First-principles data

PBEsol run on Fe₂Co₃Ni₂ (100) surface [No. 12], film 7.7 angstroms in thickness finished: density of electronic states g(E) within roughly 0.2 eV on either side of the Fermi level = 0.997 states/eV per atom, spin polarization ratio near the Fermi energy = -66.55 %, maximum local spin moment = 2.981 μ_B
HSE06 run on L12 Pt3In [Pm-3m] finished: density of electronic states g(E) within roughly 0.2 eV on either side of the Fermi level = 0.611 states/eV per atom, mean carrier speed at the Fermi energy = 4.856 10⁵ m/s
PBEsol run on Sc₅ZrAu₄ (110) surface [No. 123], film 9.4 angstroms in thickness finished: density of electronic states g(E) within roughly 0.2 eV on either side of the Fermi level = 1.007 states/eV per atom
PBEsol run on Mg₆Pd₂Zn (11-20) surface [No. 164], film 4.6 angstroms in thickness (remark: doubtful) finished: density of electronic states g(E) within roughly 0.2 eV on either side of the Fermi level = 0.530 states/eV per atom
PBEsol run on Sr5CaZn4 [P4/mmm], (101) surface, 11.3 Å film finished: density of electronic states g(E) within roughly 0.2 eV on either side of the Fermi level = 0.895 states/eV per atom
PBEsol run on Mg3Y3Au2Cu [P-62m] finished: density of electronic states g(E) within roughly 0.2 eV on either side of the Fermi level = 0.779 states/eV per atom
PBEsol run on CdO [Fm-3m], (001) surface, 16.5 Å film finished: density of electronic states g(E) within roughly 0.2 eV on either side of the Fermi level = 0.224 states/eV per atom
r2SCAN run on NbPtCu [P-6m2], (11-20) surface, 8.6 Å film finished: density of electronic states g(E) within roughly 0.2 eV on either side of the Fermi level = 0.828 states/eV per atom
HSEsol run on Hf6AgSb2, (10-10) film, about 13 Å thick (on the ordered crystal's own axes), with Ti for the outermost Hf finished: density of electronic states g(E) within roughly 0.2 eV on either side of the Fermi level = 0.457 states/eV per atom, spin polarization ratio near the Fermi energy = -1.98 %, maximum local spin moment = 1.625 μ_B
PBEsol run on YNi₂Zn₄, (100)-oriented film, thickness: approx. 10 Å, indexing: ordered cell, substitution: Mg for outermost Zn finished: density of electronic states g(E) within roughly 0.2 eV on either side of the Fermi level = 0.700 states/eV per atom
optB88-vdW run on Hf₅C₄N [No. 71] finished: density of electronic states g(E) within roughly 0.2 eV on either side of the Fermi level = 0.143 states/eV per atom
r2SCAN run on Li₂NbF₆ (10-10) surface [No. 162], film 12.8 angstroms in thickness finished: density of electronic states g(E) within roughly 0.2 eV on either side of the Fermi level = 1.469 states/eV per atom